First-principles data

crystal & space group & system & theory & remark & result \\
\hline
bare amorphous Al₂O₃ surface & - & ligand transfer O* + MoF6 → O-MoF5* + F*, which hands F to a top Al atom (originally bonded to 3 O), surface area of 1.11 nm² per cell & r2SCAN+rVV10 & one patch of a glass that a learned potential made & net Bader charge on the reacting O atom at the saddle point -1.24 e; net Bader charge on the reacting Al atom at the saddle point 2.59 e; net Bader charge on the reacting Mo atom at the saddle point 3.15 e; net Bader charge on the reacting F atom at the saddle point -0.85 e \\
adsorbate-free Co(0001) & - & C atom (bonded to H and 2 C, and to Co of the surface; one of 4 alike) of intact adsorbed CoCp2, surface concentration Γ = 1.19 nm⁻² & r2SCAN ΔSCF on r2SCAN+rVV10 geometries & not checked against measurements; partly dissociated, with a bond stretched by over 18%; at best metastable, as a reacted form is lower & XPS chemical shift of C 1s vs. C bonded to 4 H in CH₄(g) (adsorbate-free surface work function added) -1.99 eV; carbon 1s chemical shift (initial-state part, relative to carbon bonded to 4 H in CH₄ vapour, after adding the work function of the surface without adsorbates) 2.25 eV; final-state (FS) term of the C 1s CLS (ref. C bound to 4 H in CH₄ gas, adsorbate-free surface WF added) -4.24 eV \\
Mo interstitial in a-Hf₂Si₂O₅N₂ & - & charge state 0, averaged over the lowest-energy site in each cell & DFT-r2SCAN & a learned potential made the glass & electrons lost by Mo according to Bader charge analysis 0.95 e; net magnetic moment (spin) 1 Bohr magnetons \\
a-SiO₂ at a surface coverage of 4.1 OH/nm² & - & reaction O-H* + (O)2Zr(NEtMe)2* → (O)3Zr(NEtMe)* + HNEtMe (later ligand exchange; following O-H* + Zr(NEtMe)4 → O-Zr(NEtMe)3* + HNEtMe and then O-H* + O-Zr(NEtMe)3* → (O)2Zr(NEtMe)2* + HNEtMe; the grafted Zr is bonded to two O of the surface), in-plane supercell area of 1.45 nm² & r2SCAN+rVV10 & not checked against measurements; one patch of a glass that a learned potential made & E_rxn to the separated products, at the best site found 0.13 eV \\
HfZrO₄ & Pc & H interstitial next to Ti on the Hf site, polar orthorhombic phase, Hf and Zr in alternate (001) planes, charge -3, spin 1, about C1 symmetry, nucleus: Zr with 7 O at 2.07 to 2.34 Å, 3.4 Å from the atom with the most spin & r2SCAN on HSE06 geometries & - & local spin population from Voronoi analysis 0.030 electrons \\
gas-phase ion-pair formation e⁻ + SbCl2(SMe) → SbCl2⁻ + SMe⁺ (rearranged) + e⁻ & - & - & PBE0-D3(BJ)//ωB97X-D3(BJ) & not checked against measurements; a ground state's spin is unsure & 0 K thermochemical limit for the reaction 8.73 eV \\
amorphous ZrSiO₄ network & - & reaction Zr-O + NH3 → Zr-NH2 + H-O of one molecule with one Zr-O bond, at one 1.93 Å bond selected for low transition-state and product energies, attacked Zr coordinated by 7 O, leaving O by 2 Zr, Zr–O–Zr angle 116° & transition-state theory on r2SCAN+rVV10 & not checked against measurements; a learned potential made the glass; other bonds change too; the attacked bond doesn't fully break; no tunnelling or back reaction & lg A at 25 °C (prefactor A in s⁻¹, incl. ZPVE contribution) 15.1; lg A at 400 °C (prefactor A in s⁻¹, incl. ZPVE contribution) 13.8; lg A at 900 °C (prefactor A in s⁻¹, incl. ZPVE contribution) 13.4 \\
bare Mo(110) & - & band of the B-F stretch of F bonded to B and Mo (one mode per cell) at the reacting site before the step F* + BF2* → BF3 (earlier: BF3 dissociates at its bond to F), 1.1 nm² cell & rev-vdW-DF2 & - & average length of the stretching bonds 1.399 Å \\
monoclinic ZrO₂ & - & Sc on the Zr site next to N on the O site, charge +4, at a 3-fold site of O, C1 symmetry, local vibrational mode: the highest of 2 & HSE06 at r2SCAN's lattice & its lab check passed, but had no case like this; the structure may be metastable in r2SCAN & harmonic vibrational frequency (72-site supercell, single k-point) 1039 cm⁻¹ \\
HfO₂(001) (monoclinic, fluorinated, bridging F: 7.6 nm⁻²) & - & O atom (bonded to C, and to Hf of the surface; one of 2 alike) of intact adsorbed Mo(CO)6, surface concentration Γ = 0.95 nm⁻² & HSE06 ΔSCF on r2SCAN+rVV10 geometries & not checked against measurements; one of several forms of this termination; the surface is metastable, as it has a lower form & shift in O 1s binding energy from O bonded to C in gaseous hexacarbonylmolybdenum 0.12 eV \\
melt-quenched amorphous InGaZnO₄ (quench rate 3 K/ps) & - & O atom (neighbours Ga at 1.82 Å (which has 4 O), Ga at 1.88 Å (4 O), In at 2.22 Å (6 O); 1.54 Å from the defect) at an O vacancy with one H 4.4 Å away (charge +1; as H on metal; the missing O was bonded to 2 Ga and 1 Zn; the metals nearest to the vacant site are Ga at 1.8 Å, Ga at 2.0 Å, Zn at 2.7 Å, Zn at 2.9 Å and Zn at 3.2 Å) & LAK ΔSCF on r2SCAN geometries & not checked against measurements; a learned potential made the glass; without the cell's charged background, about 0.2 eV higher per unit of positive charge & ΔEB(O 1s) with respect to the pristine-film O average 0.62 eV \\
gaseous TiCl3(hfac) & - & name: trichloro(hexafluoroacetylacetonato)titanium & binary-encounter-Bethe (BEB) theory on Hartree-Fock orbitals with an ωB97M-V threshold & not checked against measurements & kiz (Maxwellian, Te = 2 eV) 2.1e-16 m³/s; kiz (Maxwellian, Te = 3 eV) 2.3e-15 m³/s; kiz (Maxwellian, Te = 5 eV) 2e-14 m³/s; kiz (Maxwellian, Te = 10 eV) 1.3e-13 m³/s \\